Simulation summary

- Zr2Se3S3 in Pm: rev-vdW-DF2 cell volume per atom 22.8 Å^3/atom
- Sc5PS4 in Immm: r²SCAN cell volume per atom 17.9 Å^3/atom